SnNi<sub>2</sub>Zr<sub>2</sub> (P4/mbm, tetragonal), compare: mixture by RPBE -> band gap in RPBE 0.00 eV
Al<sub>4</sub>IrRa (Pmma, orthorhombic), compare: mixture by RPBE -> band gap in RPBE 0.00 eV